DFT results

formula	symmetry	system	functional	result
monoclinic La2Au7Al3	P2/m	lead dopant on an aluminum site (Pb_Al) (next to 2 Al and 6 Au), substitution level 1/6	OFR2	density of states within about 0.4 eV of the Fermi energy 0.436 states/eV per atom
Ti4InN2S	P-6m2	-	DFT (r2SCAN)	density of states within about 0.4 eV of the Fermi energy 0.486 states/eV per atom
orthorhombic PtSi	-	iron dopant on a platinum site (Fe_Pt), substitution level 1/16	DFT-LDA	density of states within about 0.4 eV of the Fermi energy 0.264 states/eV per atom
YPt2Ge	Pnma	-	DFT (PBEsol)	density of states within about 0.4 eV of the Fermi energy 0.368 states/eV per atom; G_VRH 56.99 GPa; isotropic Young's modulus in the Voigt–Reuss–Hill (VRH) scheme 152.4 GPa; ν_VRH 0.337; longitudinal wave speed c_L in a polycrystal 4.245 km s⁻¹; transverse acoustic velocity v_T in polycrystalline form 2.105 km s⁻¹